## TaCo2 (Fd-3m), Sc substituting for Ta, 1 in 8
DFT-PBEsol results
a: 6.656 angstrom
mean dopant-site bond length (CN = 16): 2.815 angstrom
relative change in volume per atom: 0.578 %

## InGa6P3As4 (No. 160), point defect Fe_Ga (site 1 of 6), 1 out of 18
DFT-PBEsol results
remark: doubtful: it relaxed to a cell whose proportions differ from the given one's by over 8%
total spin magnetic moment of the cell: 3.769 Bohr magnetons
largest local magnetic moment (spin contribution): 2.853 Bohr magnetons

## stillwellite-type strontium borophosphate, neutral point defect V_O (next to 1 P), 24 atoms per supercell, pure elements as reference
DFT-PBEsol results
energy of formation: 4.35 eV

## (311)-oriented L12 Fe3Pt surface, 6.6-Å-thick slab
MEAM (force field) results
γ_surf: 2.71 J m⁻²